Calculated properties

crystal; space group; case; theory; remark; result
BaIn4Si3; #123; -; PET-MAD-S 1.6 (machine-learned potential); doubtful: it relaxed to a cell whose proportions differ from the given one's by over 8%; "elastic constant C11 57.58 GPa; elastic constant C12 39.05 GPa; elastic constant C13 28.33 GPa; elastic constant C33 86.80 GPa; elastic constant C44 -16.37 GPa"
titanium orthosilicate; #164; -; GGA-PBE; -; energy of formation -2.78 eV per atom
cesium lithium chromate; #216; +1.5% isotropic strain within the (111) plane; GGA-PBE; -; "lattice constant a 8.282 Å; density 2.992 g/cm³; mean distance to the nearest neighbour 1.944 Å; shortest distance from O to its first shell of neighbours 1.649 Å; longest distance from O to its first shell of neighbours 1.656 Å; strain normal to the (111) plane -1.039 %"
ordered W0.5Mo0.5O3; #4; +2% isotropic strain within the (001) plane; GGA-PBEsol; -; "lattice constant a 3.979 Å; lattice constant b 7.753 Å; lattice constant c 7.403 Å; density 5.466 g/cm³; mean distance to the nearest neighbour 1.791 Å; shortest distance from O to its first shell of neighbours 1.731 Å"
HfZrC2; P4/mmm; -3% uniaxial strain along [100]; DFT-LDA; without LO-TO splitting; top optical phonon 572 cm⁻¹
Sr2HfPbO6; #87; -; r2SCAN+rVV10; doubtful: it includes the strain energy of another functional's geometry; energy of formation -2.91 eV per atom
GeZr4O10; #139; pressure: 4 GPa; GGA-PBEsol; -; change in volume -1.580 %
Sn2SbBr; #187; -; GGA-PBEsol; -; "shear modulus (Hill average) 15.33 GPa; Young's modulus (Hill average) 40.58 GPa; elastic constant C11 51.38 GPa; elastic constant C12 27.03 GPa; elastic constant C13 32.08 GPa; elastic constant C33 63.99 GPa"
ScHf3; #194; under uniaxial strain of +1.6% in the [0001] direction; WC; -; density of states within about 0.2 eV of the Fermi level 0.766 states/eV per atom
dihafnium nitride; #136; +1% isotropic strain within the (001) plane; PET-OMat-S (machine-learned potential); -; volume 15.7 Å³ per atom
ordered Nb0.5Ta0.5N; #164; with the lattice vectors of HfTaN2; GGA-PBEsol; doubtful: the average over energy may be far from the value at the Fermi level itself, and can even change the other way; density of states within about 0.2 eV of the Fermi level 0.342 states/eV per atom
PbAl2ZrO6; #155; -; GGA-PBEsol; -; volume 10.4 Å³ per atom